Calculated properties

BaTeSe2 (P4mm) by WC (remark: doubtful: it includes the strain energy of another functional's geometry) -> energy of formation -1.1 eV per atom
BAl3P3Sb (Amm2, no. 38) by r²SCAN -> energy of formation -0.4 eV per atom
GaB2 (P6/mmm, no. 191), at the lattice parameters of AlB2 by PBEsol -> mean distance to the nearest neighbour 1.947 Å, mean distance from the Ga site to its 12 nearest neighbours 2.378 Å
NaLi4NBr2 (R-3m, no. 166) by HSE06 -> elastic Debye temperature 352.9 K
Sr2STe (P4/nmm) by PBEsol -> lowest optical phonon at the zone centre (negative if imaginary) -26.83 cm⁻¹, mean electronic relative permittivity 5.602, long-wavelength refractive index (mean over directions) 2.367
Ga7P2As2Sb3 (I-4m2, no. 119) by LC-ωPBE+SOC -> calculated band gap 4.8 eV
arsenic triselenide (As2Se3) (C2/m, no. 12), uniaxial strain ε = -0.5% along [010] by PBE0 -> calculated smallest direct gap 1.695 eV [observed: unstrained As2Se3 (phase not stated): smallest direct gap = 2.2 eV (single crystal, optical absorption and photoconduction)]
1T-molybdenum ditelluride (P-3m1, no. 164) by PBEsol+DMFT -> largest lasting moment of a d shell in the paramagnet 0.209 μB, largest instantaneous moment of a d shell 1.871 μB, mass enhancement of the quasiparticles 1.199
ZrAuRh (I4mm, no. 107) by HSE06 -> density of states within about 0.2 eV of the Fermi level 0.421 states/eV per atom, mean Fermi velocity 3.281 10⁵ m/s
LuIrCoIn (F-43m) by SevenNet-l3i5 (machine-learned potential) -> bulk modulus 139 GPa
α-zinc pyrovanadate, uniaxial [001] strain of -1.5%, laterally clamped by HSE06 -> calculated band gap 4.2 eV
NaLiBe2P2 (P-3m1, no. 164) by PET-OMat-S (machine-learned potential) -> lowest optical phonon at the zone centre (negative if imaginary) 109.2 cm⁻¹
TaNi6In (P4/mmm, no. 123) by r²SCAN -> volume 12 Å³ per atom
ZrTaMoSi6 (P2, no. 3) by PBEsol -> lowest optical phonon at the zone centre (negative if imaginary) 126.9 cm⁻¹, electron-phonon coupling constant λ 0.360, electrons' mean free path at 300 K 8.279 nm
CdPb3Te4 (Pmm2, no. 25) by r²SCAN -> mean electron mass 0.23 electron masses
AgCuSn4 (P4/mmm) by MACE-MPA-0 (machine-learned potential) -> bulk modulus 57 GPa
LaNi4Ag (F-43m, no. 216) by r²SCAN -> bulk modulus 133 GPa
ZrPd (Cmcm) by vdW-DF2 -> density of states within about 0.2 eV of the Fermi level 0.804 states/eV per atom, mean Fermi velocity 2.773 10⁵ m/s
YSc3In2N6 (P3m1, no. 156), +1.5% isotropic strain within the (10-10) plane by HSE06 -> calculated smallest direct gap 1.975 eV, energy relative to the unstrained cell 7.107 meV/atom, mean in-plane stress, positive in tension 6.041 GPa
ordered GaTe0.5S0.5 (P6_3mc, no. 186), at 1 GPa by r2SCAN+D3(BJ) -> lowest optical phonon at the zone centre (negative if imaginary) 21.57 cm⁻¹
KMgPCl6 (P312, no. 149), +3.6% isotropic strain within the (10-10) plane by HSE06 -> calculated band gap 4.1 eV
LuNbAl4 (F-43m, no. 216) by r²SCAN -> lowest optical phonon at the zone centre (negative if imaginary) 135.7 cm⁻¹
VIrCo (P6_3/mmc, no. 194), +1.5% (0001) biaxial strain, out-of-plane dimension fixed by r²SCAN (remark: without LO-TO splitting) -> top optical phonon 274 cm⁻¹
Sc2ZnGa (Fm-3m, no. 225) by LDA (remark: without LO-TO splitting) -> top optical phonon 244 cm⁻¹